{"compound": "Co2Ag3Cu3", "space_group": "R-3m, rhombohedral", "method": "EAM (force field)", "bulk modulus K [GPa]": 130}